DFT results

Task: estimate the transition-state theory on rev-vdW-DF2//r2SCAN+rVV10 result for tetrakis(dimethylamido)hafnium adsorbed on a full inhibitor layer of pivalic acid (bound by tBuCOOH + OH* → C5H9O2* + H2O; 2.8 per nm²) on a-SiO$_{2}$ with an OH site density of 4.1 sites/nm² (in-plane cell area 1.45 nm²) (remark: not checked against measurements; one patch of a glass that a learned potential made; the slab has a lower form; with estimated vibrations).
Answer: base-10 logarithm of the rate constant for desorption of the intact molecule in s⁻¹ at 150 °C 11.9